Calculated properties

We ran HSE06 on r2SCAN geometries on a Ga atom (bonded to 5 O at 1.91 to 2.03 Å) in amorphous oxide of In and Ga in the atomic ratio 1:2 (defect-free, quenched sample 4) (remark: such values missed their lab check; a learned potential made the glass) and found that its quadrupole coupling C_Q of ⁷¹Ga is -14.0 MHz.
When the recoil ejection of ZrF from the surface of fluorinated (1̄11) facet of m-ZrO₂ carrying 18.0 F per nm² (kick along the outward normal to the group ZrF as a whole with ligands that it shared with its neighbours, which has 3 Zr-O, 3 Zr-F and 1 F-Zr bonds to the surface and whose Zr lies 2.30 Å below the highest atom, 1.33 nm² cell at 0 K) is calculated with r2SCAN molecular dynamics (remark: not checked against measurements; may be off, as the trajectory didn't conserve energy well; a weaker kick sends it skimming sideways, and might free it in the end; the threshold for a recoil of one of its atoms alone could be quite different), the threshold recoil energy (at which the Zr leaves as ZrF2O) is 17.0 eV.
When cation-codoped polar orthorhombic Hf₀.₅Zr₀.₅O₂ containing Y (6.25% of cation sites) and P (6.25% of cation sites) (stress-free, one quasi-random Hf14Zr14Y2P2O64 cell) is calculated with r2SCAN+rVV10, the density is 7.694 g/cm³ and the effective polar phonon frequency is 298 cm-1.
We ran r2SCAN+rVV10 on a gain peak (mostly the antisymmetric C-H stretch of CH3 bonded to N; the highest in wavenumber of 3 such) in the infrared difference spectrum (after less before, reacting groups only, field normal to the surface, 20 cm-1 line width) of the step Hf(NMe2)4 → Hf(NMe2)3* + NMe2* on clean GaN(101̄0) (1.0 nm² cell) (remark: the product may have lower forms) and found that its harmonic wavenumber is 3063 cm-1.
We ran DD-RSH-CAM on the Gd_Al defect in magnesium aluminate spinel (space group Fd3̄m) (remark: the host's gap may be too wide; the carriers may be the host's own; 4f levels left out) and found that its transition level above valence band (+1/0) is 1.53 eV, its transition level below conduction band (+1/0) is 7.71 eV, its transition level above valence band (0/-1) is 8.67 eV and its transition level below conduction band (0/-1) is 0.56 eV.
When the reaction Si-Si + HCl → Si-Cl + H-Si of one molecule with one Si-Si bond in a-SiOₓ (x = 1.75, Si₄₀O₇₀ model) (at one 2.3 Å bond picked for a low product, with the attacked Si bonded to 3 O and 1 Si, and the leaving Si to 3 O and 1 Si at angles of 110°, 110° and 111° to the bond) is calculated with PBE0-D3(BJ) on r2SCAN+rVV10 geometries (remark: the glass is a bond-switching model), the computed gap of the cell at Γ (before the molecule comes) is 6.37 eV, the computed gap of the cell at Γ (with the molecule beside it, before it reacts) is 6.38 eV and the computed gap of the cell at Γ (in the product) is 6.37 eV.
We ran r2SCAN with a full core hole on an O atom (of a hydroxyl; neighbours Ga at 1.83 Å (which has 4 O), Ga at 1.94 Å (4 O); H at 1.006 Å; 1.01 Å from the defect) at interstitial H (charge +1; as a hydroxyl; nearest metals Ga at 2.3 Å, Ga at 2.4 Å, Ga at 2.4 Å, Ga at 2.5 Å and Ga at 2.9 Å) in a-Ga₂O₃ (1 eV broadening, energy scale calibrated to ZnO's measured peak) (remark: not checked against measurements; a learned potential made the glass) and found that its peak cross-section of the O K-edge absorption (the only peak) is 1.81 Mb.
We ran CCSD(T) with measured sublimation enthalpies on the reaction Ir(EtCp)(chd)(g) + 1/12 CH3OH(g) → Ir(s) + 13/6 chd(g) + 1/12 CO(g) (chd: 1,3-cyclohexadiene) and found that its reaction enthalpy at 298 K is 0.66 eV.
We ran r2SCAN+rVV10 on the reaction N-H* + SiHCl3 → N-SiHCl2* + HCl (first ligand exchange) on β-Si3N4(0001) with 6.0 NH2 and 6.0 NH per nm² (1.50 nm² cell) and found that its zero-point correction to the activation barrier (from the adsorbed state) is -0.08 eV and its zero-point correction to the adsorption energy before reaction is 0.02 eV.
We ran rev-vdW-DF2 on the band of the O-H stretch of hydrogen-bonded OH bonded to two Al (the higher in wavenumber of 2 such; one mode per cell) at the reacting site before the step O-SiMe3* + TiCl4 → O-TiCl3* + SiMe3Cl (earlier: SiMe3(NMe2) binds at O-H and loses NMe2 as HNMe2) on hydroxylated α-Al₂O₃(0001) surface with 15.3 bridging OH groups per nm² (1.4 nm² cell) and found that its mean length of the stretching bonds is 0.967 Å.
We ran r2SCAN+rVV10 on the reaction In* + 3 F* + 2 Htfac(g) → In vacancy + InF(tfac)2(g) + 2 HF(g) (tfac = trifluoroacetylacetonate) at a top In atom (originally bonded to 6 F) on InF₃(011̄2) surface (1.17 nm² cell) (remark: this method missed its lab check on which materials etch) and found that its overall reaction energy per atom removed is 3.76 eV.
When the prereaction complex for gas-phase formation of IrH(C₂H₅)I(CO)₃ from IrH(CO)₃ and CH₃CH₂I by oxidative addition (OA) (singlet) is calculated with r2SCAN-D4//ωB97X-D3(BJ) (remark: not checked against measurements), the enthalpy at 298 K relative to the separated reactants is -42.4 kJ/mol.